Computed values

According to HSE06-D3(BJ) on r2SCAN+rVV10 geometries, an antiparallel bilayer of GaSe in AbbA CbbC stacking (sites lettered from the bottom, anions in capitals) (remark: not checked against measurements; sensitive to the layer spacing, which this method didn't relax) has an energy relative to AbbA BaaB stacking of -3.90 meV per unit cell.

According to r2SCAN+rVV10, an antiparallel bilayer of GaS midway between AbbA BaaB and AbbA CbbC stacking (stacking sequence read from the bottom up, capital letters denote anions) (remark: not checked against measurements) has an energy relative to AbbA BaaB stacking of 14.40 meV per unit cell and a perpendicular distance between facing atomic planes of neighbouring layers of 3.308 Å.